Simulation summary

Q: What does HSE06 give for In4PN3 in P-43m, #215 (remark: doubtful: it includes the strain energy of another functional's geometry)?
A: The alloy formation enthalpy from the F-43m parent compounds InP and InN is 140.5 meV atom⁻¹.